According to r²SCAN + T-matrix and Boltzmann transport, a Ca atom occupying a C lattice site in 4H-carborundum (P6_3mc) (4H polytype, C site of h type, +3 charge state, 1 unpaired electron, Ca moved off the substitutional position, 1×10^20 cm⁻³ defects, no phonon–carrier scattering) (remark: this method missed its lab check on dopants that give free carriers; the defect's scattering is probably a little low; leaves out scattering by the defect's spin or reorientation; rough, as its electronic state depends on the k-points) has an average phonon-defect scattering rate at 2 THz of 1.8 ns⁻¹, an average phonon-defect scattering rate at 3 THz of 170 ns⁻¹, an average phonon-defect scattering rate at 4 THz of 94 ns⁻¹, an average phonon-defect scattering rate at 6 THz of 170 ns⁻¹, an average phonon-defect scattering rate at 8 THz of 200 ns⁻¹ and an average phonon-defect scattering rate at 12 THz of 190 ns⁻¹.